Simulation summary

crystal & method & remark & pressure [GPa] \\
\hline
amorphous C52Si25H23 at 2.574 g/cm³ & r2SCAN+rVV10 & a learned potential made the glass & 6.8 \\
amorphous Si54N46 at 2.725 g/cm³ & r2SCAN+rVV10 & a learned potential made the glass & -2.8 \\
a-Si–C–H (64 at.% Si, 11 at.% C and 25 at.% H, mass density 2.160 g cm⁻³) & r2SCAN+rVV10 & a learned potential made the glass; the alloy has partly unmixed & 1.2 \\
amorphous C42H29Si29 at 2.034 g/cm³ & r2SCAN+rVV10 & a learned potential made the glass & -3.2 \\